First-principles data

Formula	Symmetry	Functional	Drude plasma frequency [eV]	Root-mean-square Fermi velocity [×10⁵ m/s]	λ × ρ_0 [×10⁻¹⁶ Ω m²]	Minimum unscreened plasma frequency [eV]	Plasma frequency along the direction where it is highest [eV]	ρλ along the most favorable axis [×10⁻¹⁶ Ω m²]
Al4Ga4Mg5	I4/m	r²SCAN	5.38	7.72	13.9	4.88	6.25	11.1
BiPd8Te2	C2/m	r²SCAN	3.34	4.35	20.3	2.83	3.58	17.9
Au3Ag2Ge	Cmmm	r²SCAN	6.98	10.8	11.5	6.40	7.42	9.99
Ga5Rh9Ca4	R-3m	r²SCAN	3.35	3.59	17.9	2.89	4.13	12.9